When tetragonal Sc2Ba2Sb2P in I4/mmm is calculated with r2SCAN+rVV10, the mean Ba Bader volume is 31.7 Å^3, the mean Sc Bader volume is 12.3 Å^3, the mean Sb Bader volume is 50.5 Å^3 and the mean P Bader volume is 27.6 Å^3.

When tetragonal Fe5ZnO8 in I-4m2 is calculated with r2SCAN+U, the mean Zn Bader volume is 10.9 Å^3, the mean Fe Bader volume is 8.3 Å^3 and the mean O Bader volume is 12.5 Å^3.

We ran r²SCAN on tetragonal Ga4ZnRh3Sr2 in P-4m2 and found that its mean Sr Bader volume is 18.0 Å^3, its mean Rh Bader volume is 23.6 Å^3, its mean Zn Bader volume is 17.1 Å^3 and its mean Ga Bader volume is 17.2 Å^3.

When monoclinic VCoTlS3 in P21/m is calculated with r²SCAN, the mean Tl Bader volume is 30.3 Å^3, the mean Co Bader volume is 11.5 Å^3, the mean V Bader volume is 9.4 Å^3 and the mean S Bader volume is 24.1 Å^3.

We ran r²SCAN on orthorhombic RhGaS3 in Pnma and found that its mean Ga Bader volume is 12.9 Å^3, its mean Rh Bader volume is 14.3 Å^3 and its mean S Bader volume is 25.0 Å^3.

When hexagonal LaP3O9·3H2O in P-6 is calculated with r²SCAN, the mean La Bader volume is 17.5 Å^3, the mean H Bader volume is 2.1 Å^3, the mean P Bader volume is 2.9 Å^3 and the mean O Bader volume is 16.3 Å^3.

We ran r2SCAN+rVV10 on trigonal PaLiRbBr6 in P-31c and found that its mean Rb Bader volume is 29.4 Å^3, its mean Li Bader volume is 4.0 Å^3, its mean Pa Bader volume is 20.8 Å^3 and its mean Br Bader volume is 42.6 Å^3.

When hexagonal Zn2Ca2I in P63/mmc is calculated with r2SCAN+rVV10, the mean Ca Bader volume is 15.9 Å^3, the mean Zn Bader volume is 27.1 Å^3 and the mean I Bader volume is 49.8 Å^3.

We ran r2SCAN+rVV10 on triclinic C28H30N4NiO8 in P-1 and found that its mean N Bader volume is 14.9 Å^3, its mean H Bader volume is 5.3 Å^3, its mean Ni Bader volume is 8.8 Å^3, its mean C Bader volume is 9.9 Å^3 and its mean O Bader volume is 16.3 Å^3.

We ran r²SCAN on monoclinic Y2RaSi2S8 in Cc and found that its mean Ra Bader volume is 30.5 Å^3, its mean Y Bader volume is 15.3 Å^3, its mean Si Bader volume is 5.5 Å^3 and its mean S Bader volume is 30.5 Å^3.

We ran r2SCAN+rVV10 on monoclinic NpPaK2S4 in P2/m and found that its mean K Bader volume is 20.6 Å^3, its mean Pa Bader volume is 21.5 Å^3, its mean Np Bader volume is 21.5 Å^3 and its mean S Bader volume is 31.6 Å^3.

We ran r2SCAN+U on K3PuO4(OH)2·2H2O in P21/c and found that its mean K Bader volume is 19.1 Å^3, its mean Pu Bader volume is 13.4 Å^3, its mean O Bader volume is 16.9 Å^3 and its mean H Bader volume is 1.8 Å^3.

When Cs2SrNpO6 in Fm-3m is calculated with r²SCAN, the mean Cs Bader volume is 30.9 Å^3, the mean Sr Bader volume is 17.2 Å^3, the mean Np Bader volume is 12.8 Å^3 and the mean O Bader volume is 15.5 Å^3.

We ran r²SCAN on orthorhombic NiZrHf in Fddd and found that its mean Hf Bader volume is 18.3 Å^3, its mean Zr Bader volume is 17.7 Å^3 and its mean Ni Bader volume is 17.9 Å^3.

We ran r2SCAN+rVV10 on monoclinic ZrMn2Te4 in C2/m and found that its mean Mn Bader volume is 13.7 Å^3, its mean Zr Bader volume is 15.2 Å^3 and its mean Te Bader volume is 36.6 Å^3.

We ran r²SCAN on orthorhombic SnAuNa4 in Fmmm and found that its mean Na Bader volume is 11.3 Å^3, its mean Au Bader volume is 40.5 Å^3 and its mean Sn Bader volume is 66.4 Å^3.

We ran r²SCAN on tetragonal ordered Mg0.8Zn0.2Au in P4/mmm and found that its mean Mg Bader volume is 5.6 Å^3, its mean Au Bader volume is 27.3 Å^3 and its mean Zn Bader volume is 12.0 Å^3.

We ran r²SCAN on Mg4Pd2Zn3 in P-3m1 and found that its mean Mg Bader volume is 5.9 Å^3, its mean Pd Bader volume is 29.0 Å^3 and its mean Zn Bader volume is 21.3 Å^3.

We ran r²SCAN on LiCa2Pt4Ge3 in P-4m2 and found that its mean Li Bader volume is 3.2 Å^3, its mean Ca Bader volume is 13.4 Å^3, its mean Pt Bader volume is 25.5 Å^3 and its mean Ge Bader volume is 16.9 Å^3.

When Ni(C2H8N2)(C2O4) in C2/m is calculated with r2SCAN+rVV10, the mean N Bader volume is 12.6 Å^3, the mean H Bader volume is 4.8 Å^3, the mean Ni Bader volume is 9.2 Å^3, the mean C Bader volume is 6.0 Å^3 and the mean O Bader volume is 15.0 Å^3.

We ran r²SCAN on Fe2CoP in I-4 and found that its mean Fe Bader volume is 10.3 Å^3, its mean Co Bader volume is 10.7 Å^3 and its mean P Bader volume is 13.5 Å^3.

When rhombohedral ULa2NaSe6 in R3 is calculated with r2SCAN+rVV10, the mean Na Bader volume is 9.4 Å^3, the mean La Bader volume is 23.5 Å^3, the mean U Bader volume is 19.6 Å^3 and the mean Se Bader volume is 38.0 Å^3.

We ran r²SCAN on Cu6ZnIn in Pmm2 and found that its mean Cu Bader volume is 12.5 Å^3, its mean Zn Bader volume is 12.2 Å^3 and its mean In Bader volume is 15.8 Å^3.

We ran r²SCAN on hexagonal ZnV4AsN2 in P-6m2 and found that its mean V Bader volume is 9.5 Å^3, its mean Zn Bader volume is 17.9 Å^3, its mean As Bader volume is 17.9 Å^3 and its mean N Bader volume is 10.0 Å^3.

When tetragonal SnZn2O4 in P4122 is calculated with r²SCAN, the mean Zn Bader volume is 9.9 Å^3, the mean Sn Bader volume is 9.8 Å^3 and the mean O Bader volume is 12.8 Å^3.

When tetragonal InPd2Mg3 in P4/mmm is calculated with r²SCAN, the mean Mg Bader volume is 6.1 Å^3, the mean Pd Bader volume is 28.2 Å^3 and the mean In Bader volume is 32.7 Å^3.

We ran r²SCAN on trigonal RhScSb2 in P-3m1 and found that its mean Sc Bader volume is 12.0 Å^3, its mean Rh Bader volume is 19.5 Å^3 and its mean Sb Bader volume is 28.7 Å^3.

We ran r²SCAN on tetragonal NiFeHf4 in I422 and found that its mean Hf Bader volume is 17.6 Å^3, its mean Fe Bader volume is 19.2 Å^3 and its mean Ni Bader volume is 18.8 Å^3.

When monoclinic Mn2FeP3O12 in C2/c is calculated with r2SCAN+U, the mean Mn Bader volume is 7.8 Å^3, the mean Fe Bader volume is 8.8 Å^3, the mean P Bader volume is 2.8 Å^3 and the mean O Bader volume is 14.9 Å^3.

We ran r2SCAN+rVV10 on orthorhombic ReAg3Cl8 in C222 and found that its mean Ag Bader volume is 18.8 Å^3, its mean Re Bader volume is 13.1 Å^3 and its mean Cl Bader volume is 27.7 Å^3.

When monoclinic PuLiNaS3 in P21/m is calculated with r²SCAN, the mean Na Bader volume is 9.2 Å^3, the mean Li Bader volume is 4.0 Å^3, the mean Pu Bader volume is 18.9 Å^3 and the mean S Bader volume is 32.6 Å^3.

When orthorhombic PtHf2N in Cmcm is calculated with r²SCAN, the mean Hf Bader volume is 12.9 Å^3, the mean Pt Bader volume is 22.2 Å^3 and the mean N Bader volume is 11.8 Å^3.